C16H14Br2N2O2 (P21/c) by r²SCAN+rVV10 => energy above the ground-state hull 246 meV atom⁻¹, energy of cohesion 4.99 eV/atom, D_calc 1.91 g/cm3